Calculated properties

At the DFT-PBE level, pyrite-type OsSe₂ shows a computed VBM–CBM gap of 0.00 eV.